{"compound": "V4CoNi3Si4", "space_group": "Pmm2", "system": "at 2 GPa", "method": "r2SCAN meta-GGA", "N(E) within ~0.4 eV of E_F [states/eV per atom]": 0.563}
{"compound": "Cr2C", "space_group": "Fddd", "system": "-1.5% biaxial strain in the (001) plane", "method": "DFT (PBEsol)", "N(E) within ~0.4 eV of E_F [states/eV per atom]": 0.755, "strain energy [meV per atom]": 8.918, "⟨σ_∥⟩ (tension positive) [GPa]": -10.53}
{"compound": "La₄CuO₇", "space_group": "C2/m", "system": "uniaxial ε_[100] = +1.6%, ε_⊥ = 0", "method": "WC", "N(E) within ~0.4 eV of E_F [states/eV per atom]": 0.065}
{"compound": "ZrWSn₂S₈", "space_group": "C2/m", "method": "TM", "N(E) within ~0.4 eV of E_F [states/eV per atom]": 0.376}
{"compound": "tungsten(V) oxide (W₂O₅)", "space_group": "C2/c", "system": "(001) in-plane biaxial strain of -3%, no out-of-plane cell relaxation", "method": "DFT (PBEsol)", "N(E) within ~0.4 eV of E_F [states/eV per atom]": 0.298, "strain energy [meV per atom]": 29.03, "⟨σ_∥⟩ (tension positive) [GPa]": -13.54}
{"compound": "Ta₄VW", "space_group": "P4mm", "method": "r2SCAN meta-GGA", "N(E) within ~0.4 eV of E_F [states/eV per atom]": 1.182}
{"compound": "tin ditelluride (SnTe₂)", "space_group": "P6̄m2", "method": "rev-vdW-DF2", "remark": "doubtful", "N(E) within ~0.4 eV of E_F [states/eV per atom]": 0.583}
{"compound": "Pd10InHgSe2", "space_group": "I4/mmm", "system": "-1% biaxial strain in the (001) plane", "method": "r2SCAN meta-GGA", "N(E) within ~0.4 eV of E_F [states/eV per atom]": 0.336}
{"compound": "MnFePtCo", "space_group": "Imm2", "system": "[100] axis strained uniaxially by -3.6%", "method": "BEEF-vdW", "N(E) within ~0.4 eV of E_F [states/eV per atom]": 1.249, "highest spin moment of any atom [μB]": 2.706}
{"compound": "Mo2CrRuN4", "space_group": "P3m1", "system": "P3m1 order with 4% unlike pairs", "method": "HSE12s", "N(E) within ~0.4 eV of E_F [states/eV per atom]": 0.397}
{"compound": "Ni3AuSn2", "space_group": "P63/mmc", "system": "+1.5% biaxial strain in the (0001) plane, other dimensions held", "method": "vdW-DF2", "N(E) within ~0.4 eV of E_F [states/eV per atom]": 0.561}
{"compound": "Ta₇Pt₆", "space_group": "R3̄m", "method": "HSE12s", "N(E) within ~0.4 eV of E_F [states/eV per atom]": 0.517}